First-principles data

At the rev-vdW-DF2//r²SCAN+rVV10 level, the reaction O-[C5H13O2Si]* + Ru(EtCp)(dmpd) → O-Ru(EtCp)* + [C5H13O2Si]dmpd (Ru(EtCp)(dmpd) = (2,4-dimethylpentadienyl)(ethylcyclopentadienyl)ruthenium) at a full inhibitor layer of trimethoxy(propyl)silane (bound by Si(nPr)(OMe)3 + H* → SiC5H13O2* + CH4O; 2.8 per nm²), less one molecule per cell, on a-SiO$_2$ with an OH site density of 4.1 sites/nm² (A = 1.45 nm² per cell) (remark: not checked against measurements; a higher saddle may lie on the way; from a constrained structure, not a true saddle; one patch of a glass that a learned potential made; the slab has a lower form) shows a transition-state energy referenced to the reactants at infinite separation of 2.14 eV and an activation barrier relative to the adsorbed state of 2.96 eV.